DFT results

r2SCAN gives Ra2CaReO6 in Fm-3m a Re 5d electron count per atom (filled states) of 4.0, a centroid of the occupied Re 5d PDOS (E_F = 0) of -6.28 eV, an O 2p electron count per atom (filled states) of 5.1 and a centroid of the occupied O 2p PDOS (E_F = 0) of -4.41 eV.